[r2SCAN+rVV10] Tl2ZnBr3Cl in P21/m: formation energy = -1.07 eV/atom
[r2SCAN+rVV10] AgSe4 in P21/c: formation energy = 0.04 eV/atom
[r2SCAN+rVV10] HoUSe₄ in C2/m, no. 12: formation energy = -1.63 eV/atom
[r2SCAN+rVV10] Li4Sm3TbTe8 in R-3m: formation energy = -1.53 eV/atom
[r2SCAN+rVV10] ordered CoTe₁.₅Se₀.₅ in C2/m, no. 12: formation energy = -0.20 eV/atom
[r2SCAN] La₃Cu₂Zn₂As₄ in P-3m1, no. 164: formation energy = -0.95 eV/atom
[r2SCAN] Ti₂CoPd in P4/mmm, no. 123: formation energy = -0.44 eV/atom
[r2SCAN] Ta₂Ir₂In in P4/mbm, no. 127: formation energy = -0.49 eV/atom
[r2SCAN] Ba5Sc6O14 in Cmc21: formation energy = -3.36 eV/atom
[r2SCAN] La2CuZn in P4/mmm: formation energy = -0.21 eV/atom
[r2SCAN] FeRhPt₁₄ in Amm2, no. 38: formation energy = -0.05 eV/atom
[r2SCAN+rVV10] antifluorite dipotassium hexachloroplatinate: formation energy = -1.52 eV/atom; vs measured: formation enthalpy = -1229.3 kJ/mol (298 K)
[r2SCAN] PdAu₈ in I4/mmm, no. 139: formation energy = -0.04 eV/atom
[r2SCAN] Ra₂Cu₂AmNbO₈ in P4/mmm, no. 123: formation energy = -2.46 eV/atom
[r2SCAN] Ba2Mg4GaSi3 in P-4m2: formation energy = -0.35 eV/atom
[r2SCAN] Ca₄GeSb in C2/c, no. 15: formation energy = -0.79 eV/atom
[r2SCAN+rVV10] C₆H₁₈SSi₂ in C2/c, no. 15: formation energy = -0.27 eV/atom
[r2SCAN] NaLi3Mg4F12 in Im-3: formation energy = -3.52 eV/atom
[r2SCAN+rVV10] Cu₅SbCl₁₂ in C2/m, no. 12: formation energy = -0.81 eV/atom
[r2SCAN] V₂NiSi in P4/mmm, no. 123: formation energy = -0.47 eV/atom
[r2SCAN] LuPt in Pnma: formation energy = -1.38 eV/atom; vs measured: formation enthalpy = -236.8 kJ/mol (298 K, high temperature calorimetry)
[r2SCAN] Tb₃FeGaS₇ in P6₃, no. 173: formation energy = -1.77 eV/atom
[r2SCAN] Ca2Au3Ge in Pmm2: formation energy = -0.74 eV/atom
[r2SCAN+U+rVV10] MnInBr₂F in P4/mmm, no. 123: formation energy = -1.52 eV/atom